First-principles data

r2SCAN gives Rh replacing Co (next to 8 Al) in Co$_{4}$Al$_{3}$Ge (Pmmm) (1 in 16) a DOS within ~0.4 eV of E$_{F}$ of 0.373 states/eV per atom, a spin polarization around the Fermi energy of 41.80 %, a net spin magnetization integrated over the cell of 7.474 μB and a highest spin moment of any atom of 0.692 μB. r2SCAN gives Cd substituting for Au in Ba2LaAu (P4mm) (1 in 8) a substitution energy E$_{sub}$ of 1.0 eV. r²SCAN+SOC gives Ga substituting for Si in La2Fe2GeSi (P4mm) (1 in 4) a DOS within ~0.4 eV of E$_{F}$ of 0.845 states/eV per atom. r2SCAN predicts that Zn replacing Al in Ru$_{3}$CuAl$_{4}$ (P4/mmm) (25% Zn) has an a-axis length of 4.180 Å, a c lattice constant of 6.028 Å, an average distance from the dopant site to its 14 nearest neighbors of 2.750 Å and a relative change in mean atomic volume of -0.022 %. r2SCAN gives Pb replacing Ga in Nb$_{3}$GaC$_{2}$ (P6$_{3}$/mmc) (1 in 8) a substitution energy E$_{sub}$ of 1.3 eV. PET-OMAD-S (machine-learned potential) gives Ba3Pd3Ga2SiGe6 (Fmm2) an isotropic aggregate V$_{S}$ of 2.243 km s⁻¹ and a Debye temperature from elastic constants of 269.7 K. LDA gives L12 NbRh$_{3}$ (111) (4.4 Å film) a DOS within ~0.2 eV of E$_{F}$ of 1.168 states/eV per atom. r2SCAN predicts that a neutral Ag-site vacancy (5-fold site) in Sr$_{2}$Ag$_{3}$In$_{4}$Sn (P-4m2) (30-atom cell, from the pure elements) has a formation energy of 0.8 eV. PBEsol gives Hg substituting for In in SrScPt2In (I-4m2) (1 in 5) a DOS within ~0.4 eV of E$_{F}$ of 0.640 states/eV per atom. OFR2 predicts that Ag$_{5}$SnSe$_{6}$ (010) (C2/m) (17.3 Å film) has a DOS within ~0.2 eV of E$_{F}$ of 0.517 states/eV per atom. PBEsol predicts that UAsTe (100) (P4/nmm) (4.1 Å film) has a magnetic moment per atom of 0.3 μ_B/atom. N12-SX gives Ga$_{3}$Al$_{2}$PAs$_{4}$ (P1) a computed largest energy gap near the Fermi level of 2.236 eV and a computed E$_{gap}$ (HOMO-LUMO) of 2.236 eV.